Simulation summary

At the DFT (PBE) level, SiGeO4 (C2221) shows a largest normal-mode wavenumber at the simulation cell's Brillouin-zone center of 1057 1/cm.
At the DFT (PBEsol) level, Ga2Ag2Se3S (C2) shows a largest normal-mode wavenumber at the simulation cell's Brillouin-zone center of 341.6 1/cm and an E_mix (ref. AgGaS2 and AgGaSe2, both I-42d) of 1.718 meV atom⁻¹.
At the CHGNet 0.3.0 (machine-learned potential) level, In4Sb3As (P-43m) shows a largest normal-mode wavenumber at the simulation cell's Brillouin-zone center of 130.1 1/cm and an E_mix (ref. InSb and InAs, both F-43m) of 1.587 meV atom⁻¹.
According to DFT (PBE), WMo3O12 (Im-3m) has a largest normal-mode wavenumber at the simulation cell's Brillouin-zone center of 971.2 1/cm.
According to DFT (PBEsol), V2BiLuO8 (I-4) has a largest normal-mode wavenumber at the simulation cell's Brillouin-zone center of 815.7 1/cm, an E_mix (ref. BiVO4 and LuVO4, both I41/a) of 7.135 meV atom⁻¹ and a direction-averaged hole mass mh (harmonic mean) of 1.424 m_0.
According to MACE-MPA-0+D3(BJ) (machine-learned potential), AlInN2 (Pmn21) has a largest normal-mode wavenumber at the simulation cell's Brillouin-zone center of 727.0 1/cm.
At the SevenNet-l3i5 (machine-learned potential) level, a nanosheet of GeS shows a largest normal-mode wavenumber at the simulation cell's Brillouin-zone center of 272.9 1/cm.
According to DFT (PBE), a nanosheet of W3Te2S4 has a largest normal-mode wavenumber at the simulation cell's Brillouin-zone center of 393.7 1/cm.
At the MEAM (force field) level, AlMg (Pmma) shows a largest normal-mode wavenumber at the simulation cell's Brillouin-zone center of 298.3 1/cm and a ΔH_mix from the P63/mmc end members Mg and Al of -17.34 meV atom⁻¹.
At the DFT (PBE) level, Al3GaPAs3 (Amm2) shows a largest normal-mode wavenumber at the simulation cell's Brillouin-zone center of 390.5 1/cm.
According to DFT-LDA, PbK2P3 (R-3m) has a largest normal-mode wavenumber at the simulation cell's Brillouin-zone center of 187.6 1/cm.
According to PET-MAD-S 1.6 (machine-learned potential), Zn2Hg2SeSTe2 (Pm) has a largest normal-mode wavenumber at the simulation cell's Brillouin-zone center of 287.6 1/cm and an E_mix (ref. HgZnSTe and HgZnSeTe, both R3m) of 0.511 meV atom⁻¹.
At the AM05 level, NaRbF2 (P4/mmm) shows a largest normal-mode wavenumber at the simulation cell's Brillouin-zone center of 258.3 1/cm.
According to PET-MAD-S 1.6 (machine-learned potential), InSbGaAl2As5 (Cm) has a largest normal-mode wavenumber at the simulation cell's Brillouin-zone center of 375.5 1/cm.
At the MACE-MPA-0 (machine-learned potential) level, Cs3Sn2PbBr9 (P-3m1) shows a largest normal-mode wavenumber at the simulation cell's Brillouin-zone center of 175.6 1/cm and an E_mix (ref. CsPbBr3 and CsSnBr3, both Pm-3m) of 2.194 meV atom⁻¹.
At the r2SCAN meta-GGA level, Y2ScLuO6 (Cm) shows a largest normal-mode wavenumber at the simulation cell's Brillouin-zone center of 653.3 1/cm.
According to DFT (PBEsol), SnO2 (P63/mmc) has a largest normal-mode wavenumber at the simulation cell's Brillouin-zone center of 945.3 1/cm.
At the MACE-MPA-0 (machine-learned potential) level, CrCsAs2Te7 (C2) shows a largest normal-mode wavenumber at the simulation cell's Brillouin-zone center of 222.9 1/cm.
According to PET-OMat-S (machine-learned potential), GaAl3Sr (I-4m2) has a largest normal-mode wavenumber at the simulation cell's Brillouin-zone center of 344.3 1/cm and an E_mix (ref. SrAl4 and SrGa4, both I4/mmm) of 7.902 meV atom⁻¹.
At the MACE-MPA-0 (machine-learned potential) level, AuInSb (Amm2) (remark: doubtful: it relaxed to a cell whose proportions differ from the given one's by over 8%) shows a largest normal-mode wavenumber at the simulation cell's Brillouin-zone center of 126.0 1/cm.
According to DFT (PBEsol), SnSiGe2 (Cm) has a largest normal-mode wavenumber at the simulation cell's Brillouin-zone center of 390.0 1/cm and an E_mix (ref. SiGe and SnGe, both P63mc) of 13.20 meV atom⁻¹.
According to PET-OMat-S (machine-learned potential), ilmenite TiCoO3 has a largest normal-mode wavenumber at the simulation cell's Brillouin-zone center of 668.8 1/cm.
According to rVV10, Al2CrMnO4Cl4 (Fmm2) has a largest normal-mode wavenumber at the simulation cell's Brillouin-zone center of 694.9 1/cm and a maximum site-projected spin moment of 3.235 Bohr magnetons.
At the r2SCAN meta-GGA level, SnCdZnO4 (Pmc21) shows a largest normal-mode wavenumber at the simulation cell's Brillouin-zone center of 653.1 1/cm.